{"formula": "ZrWFe2", "sg": "P4/mmm", "xc": "EAM (force field)", "polycrystalline shear modulus in the Voigt-Reuss-Hill approximation [GPa]": 85.73, "Hill Young's modulus EH [GPa]": 223.2, "single-crystal elastic constant C11 [GPa]": 292.3, "single-crystal elastic constant C12 [GPa]": 155.8, "single-crystal elastic constant C13 [GPa]": 142.3, "single-crystal elastic constant C33 [GPa]": 239.0}
{"formula": "Sr2Ag2AsPO8", "sg": "Amm2", "xc": "Hartree-Fock", "polycrystalline shear modulus in the Voigt-Reuss-Hill approximation [GPa]": 32.04, "Hill Young's modulus EH [GPa]": 83.87, "ω_max(Γ) of the simulation cell [1/cm]": 1139, "energy of mixing ΔE_mix (reference states: SrAgAsO4 and SrAgPO4, both in space group Cmcm) [meV atom⁻¹]": 4.284, "Poisson's ratio (Hill)": 0.309, "longitudinal acoustic velocity (polycrystalline average) [km/s]": 4.917}
{"formula": "Na2Li2SnO4", "sg": "C2/m", "xc": "SevenNet-l3i5+D3(BJ) (machine-learned potential)", "polycrystalline shear modulus in the Voigt-Reuss-Hill approximation [GPa]": 40.62, "Hill Young's modulus EH [GPa]": 102.2, "Poisson's ratio (Hill)": 0.258, "longitudinal acoustic velocity (polycrystalline average) [km/s]": 5.736, "shear sound speed (polycrystalline) [km/s]": 3.274, "Debye temperature (elastic) [K]": 475.6}
{"formula": "MgScAgNi", "sg": "F-43m", "xc": "PET-OMat-S (machine-learned potential)", "polycrystalline shear modulus in the Voigt-Reuss-Hill approximation [GPa]": 26.70, "Hill Young's modulus EH [GPa]": 72.50, "single-crystal elastic constant C11 [GPa]": 106.2, "single-crystal elastic constant C12 [GPa]": 74.03, "single-crystal elastic constant C44 [GPa]": 37.49, "Poisson's ratio (Hill)": 0.357}
{"formula": "TaAs2", "sg": "P4/nmm", "xc": "PET-OMAD-S (machine-learned potential)", "polycrystalline shear modulus in the Voigt-Reuss-Hill approximation [GPa]": 43.82, "Hill Young's modulus EH [GPa]": 119.5, "single-crystal elastic constant C11 [GPa]": 158.1, "single-crystal elastic constant C12 [GPa]": 139.6, "single-crystal elastic constant C13 [GPa]": 116.9, "single-crystal elastic constant C33 [GPa]": 262.4}
{"formula": "Cd4S2SeTe", "sg": "Amm2", "xc": "DFT (PBEsol)", "polycrystalline shear modulus in the Voigt-Reuss-Hill approximation [GPa]": 15.60, "Hill Young's modulus EH [GPa]": 42.60, "Poisson's ratio (Hill)": 0.365, "longitudinal acoustic velocity (polycrystalline average) [km/s]": 3.692, "shear sound speed (polycrystalline) [km/s]": 1.702}
{"formula": "BaIr2Ru", "sg": "R3m", "xc": "MACE-MPA-0 (machine-learned potential)", "polycrystalline shear modulus in the Voigt-Reuss-Hill approximation [GPa]": 32.96, "Hill Young's modulus EH [GPa]": 86.96, "single-crystal elastic constant C11 [GPa]": 209.2, "single-crystal elastic constant C12 [GPa]": 109.7, "single-crystal elastic constant C13 [GPa]": 16.73, "single-crystal elastic constant C33 [GPa]": 102.9}
{"formula": "ScTaGa", "sg": "P4/nmm", "xc": "DFT (PBEsol)", "polycrystalline shear modulus in the Voigt-Reuss-Hill approximation [GPa]": 31.91, "Hill Young's modulus EH [GPa]": 87.49, "single-crystal elastic constant C11 [GPa]": 143.5, "single-crystal elastic constant C12 [GPa]": 142.0, "single-crystal elastic constant C13 [GPa]": 57.49, "single-crystal elastic constant C33 [GPa]": 215.1}
{"formula": "Y2GeBrCl", "sg": "C2/m", "xc": "rVV10", "polycrystalline shear modulus in the Voigt-Reuss-Hill approximation [GPa]": 16.42, "Hill Young's modulus EH [GPa]": 41.78, "ω_max(Γ) of the simulation cell [1/cm]": 223.6, "energy of mixing ΔE_mix (reference states: Y2GeCl2 and Y2GeBr2, both in space group P-3m1) [meV atom⁻¹]": 1.219, "Poisson's ratio (Hill)": 0.273}
{"formula": "Ti6PdSn", "sg": "Pm-3", "xc": "PET-OMAD-S (machine-learned potential)", "polycrystalline shear modulus in the Voigt-Reuss-Hill approximation [GPa]": 55.08, "Hill Young's modulus EH [GPa]": 143.8, "single-crystal elastic constant C11 [GPa]": 208.1, "single-crystal elastic constant C12 [GPa]": 80.57, "single-crystal elastic constant C44 [GPa]": 49.94, "Poisson's ratio (Hill)": 0.305}
{"formula": "CaNiAlSi2", "sg": "I-4m2", "xc": "MACE-MPA-0 (machine-learned potential)", "polycrystalline shear modulus in the Voigt-Reuss-Hill approximation [GPa]": 61.45, "Hill Young's modulus EH [GPa]": 154.5, "single-crystal elastic constant C11 [GPa]": 178.7, "single-crystal elastic constant C12 [GPa]": 46.17, "single-crystal elastic constant C13 [GPa]": 77.30, "single-crystal elastic constant C33 [GPa]": 205.1}
{"formula": "YGaN2", "sg": "R3m", "xc": "PET-OMat-S (machine-learned potential)", "polycrystalline shear modulus in the Voigt-Reuss-Hill approximation [GPa]": 35.54, "Hill Young's modulus EH [GPa]": 96.94, "single-crystal elastic constant C11 [GPa]": 190.1, "single-crystal elastic constant C12 [GPa]": 75.14, "single-crystal elastic constant C13 [GPa]": 72.18, "single-crystal elastic constant C33 [GPa]": 255.6}
{"formula": "Be2PAt", "sg": "I-42d", "xc": "PET-MAD-S 1.6+D3(BJ) (machine-learned potential)", "polycrystalline shear modulus in the Voigt-Reuss-Hill approximation [GPa]": 34.78, "Hill Young's modulus EH [GPa]": 86.30, "single-crystal elastic constant C11 [GPa]": 84.89, "single-crystal elastic constant C12 [GPa]": 31.74, "single-crystal elastic constant C13 [GPa]": 42.56, "single-crystal elastic constant C33 [GPa]": 100.3}
{"formula": "Au3Ag3Sn2", "sg": "P-6m2", "xc": "SevenNet-l3i5 (machine-learned potential)", "polycrystalline shear modulus in the Voigt-Reuss-Hill approximation [GPa]": 6.64, "Hill Young's modulus EH [GPa]": 19.43, "single-crystal elastic constant C11 [GPa]": 85.47, "single-crystal elastic constant C12 [GPa]": 79.96, "single-crystal elastic constant C13 [GPa]": 83.87, "single-crystal elastic constant C33 [GPa]": 125.2}
{"formula": "YInSe2", "sg": "Amm2", "xc": "DFT (PBEsol)", "polycrystalline shear modulus in the Voigt-Reuss-Hill approximation [GPa]": 38.98, "Hill Young's modulus EH [GPa]": 97.66, "Poisson's ratio (Hill)": 0.253, "longitudinal acoustic velocity (polycrystalline average) [km/s]": 4.277, "shear sound speed (polycrystalline) [km/s]": 2.460, "Debye temperature (elastic) [K]": 284.8}
{"formula": "Na2Li2BaP2", "sg": "R-3m", "xc": "PET-MAD-S 1.6 (machine-learned potential)", "polycrystalline shear modulus in the Voigt-Reuss-Hill approximation [GPa]": 29.06, "Hill Young's modulus EH [GPa]": 68.43, "single-crystal elastic constant C11 [GPa]": 80.45, "single-crystal elastic constant C12 [GPa]": 16.92, "single-crystal elastic constant C13 [GPa]": 13.36, "single-crystal elastic constant C33 [GPa]": 70.91}
{"formula": "Cu3Ag", "sg": "P-6m2", "xc": "PET-MAD-S 1.6 (machine-learned potential)", "polycrystalline shear modulus in the Voigt-Reuss-Hill approximation [GPa]": 44.37, "Hill Young's modulus EH [GPa]": 118.9, "single-crystal elastic constant C11 [GPa]": 192.9, "single-crystal elastic constant C12 [GPa]": 104.5, "single-crystal elastic constant C13 [GPa]": 75.51, "single-crystal elastic constant C33 [GPa]": 213.7}
{"formula": "SrCdO2", "sg": "Pnma", "xc": "SevenNet-0 (machine-learned potential)", "polycrystalline shear modulus in the Voigt-Reuss-Hill approximation [GPa]": 39.31, "Hill Young's modulus EH [GPa]": 103.0, "Poisson's ratio (Hill)": 0.310, "longitudinal acoustic velocity (polycrystalline average) [km/s]": 4.831, "shear sound speed (polycrystalline) [km/s]": 2.536, "Debye temperature (elastic) [K]": 336.8}
{"formula": "SrMg2P2", "sg": "P-3m1", "xc": "r2SCAN meta-GGA", "polycrystalline shear modulus in the Voigt-Reuss-Hill approximation [GPa]": 45.20, "Hill Young's modulus EH [GPa]": 107.9, "single-crystal elastic constant C11 [GPa]": 119.3, "single-crystal elastic constant C12 [GPa]": 34.12, "single-crystal elastic constant C13 [GPa]": 28.37}
{"formula": "RbSrTlCl6", "sg": "P312", "xc": "DFT (PBEsol)", "polycrystalline shear modulus in the Voigt-Reuss-Hill approximation [GPa]": 4.43, "Hill Young's modulus EH [GPa]": 11.85, "single-crystal elastic constant C11 [GPa]": 24.68, "single-crystal elastic constant C12 [GPa]": 15.67, "single-crystal elastic constant C13 [GPa]": 8.82}
{"formula": "Ba2CaF6", "sg": "Immm", "xc": "SevenNet-0 (machine-learned potential)", "polycrystalline shear modulus in the Voigt-Reuss-Hill approximation [GPa]": 11.85, "Hill Young's modulus EH [GPa]": 33.14, "Poisson's ratio (Hill)": 0.399, "longitudinal acoustic velocity (polycrystalline average) [km/s]": 4.043, "shear sound speed (polycrystalline) [km/s]": 1.659, "Debye temperature (elastic) [K]": 211.8}
{"formula": "Ba4PC", "sg": "P2/m", "xc": "MACE-MPA-0 (machine-learned potential)", "polycrystalline shear modulus in the Voigt-Reuss-Hill approximation [GPa]": 5.62, "Hill Young's modulus EH [GPa]": 14.72, "Poisson's ratio (Hill)": 0.310, "longitudinal acoustic velocity (polycrystalline average) [km/s]": 2.376, "shear sound speed (polycrystalline) [km/s]": 1.246, "Debye temperature (elastic) [K]": 116.4}
{"formula": "Cu2CdSnSeSTe2", "sg": "Cm", "xc": "PET-OMat-S (machine-learned potential)", "polycrystalline shear modulus in the Voigt-Reuss-Hill approximation [GPa]": 19.16, "Hill Young's modulus EH [GPa]": 50.90, "ω_max(Γ) of the simulation cell [1/cm]": 271.7, "energy of mixing ΔE_mix (reference states: Cu2CdSnSe2Te2 and Cu2CdSnS2Te2, both in space group Fmm2) [meV atom⁻¹]": -1.585, "Poisson's ratio (Hill)": 0.328, "longitudinal acoustic velocity (polycrystalline average) [km/s]": 3.675}
{"formula": "CsBrI2", "sg": "R-3m", "xc": "DFT (PBEsol)", "polycrystalline shear modulus in the Voigt-Reuss-Hill approximation [GPa]": 3.91, "Hill Young's modulus EH [GPa]": 10.19, "single-crystal elastic constant C11 [GPa]": 17.25, "single-crystal elastic constant C12 [GPa]": 7.09, "single-crystal elastic constant C13 [GPa]": -0.38}